Simulation summary

formula & case & theory & remark & Zn 1s BE shift (initial state only) vs. mean Zn BE of the defect-free film [eV] & change in the atom's initial-state Zn 1s binding energy on introducing the defect [eV] \\
\hline
amorphous InZnO_x (In/Zn = 1/5) & Zn atom (bonded to 5 O; 3.14 Å from the defect) at interstitial H (charge -1; as H on metal; nearest metals In at 1.8 Å, Zn at 2.7 Å, In at 2.8 Å, Zn at 2.9 Å and Zn at 2.9 Å) & r2SCAN & not checked against measurements; a learned potential made the glass; usually not the lowest form at this charge; includes a lasting rearrangement of the glass; without the cell's charged background, about 0.2 eV higher per unit of positive charge; with the core hole its sign may differ & 0.29 & 0.01 \\